Simulation summary

F at the asymmetric 31° grain boundary (-5 -3 4)/(-3 2 1) in θ-CuAl2, lowest-lying configuration found, 3.63 solute atoms nm⁻² by DFT-r2SCAN (remark: not checked against measurements; the solute changed the boundary's structure; may depend on the cell's size) -> segregation energy from its most stable site in bulk CuAl2 (negative if bound) (mean per solute atom) -0.71 eV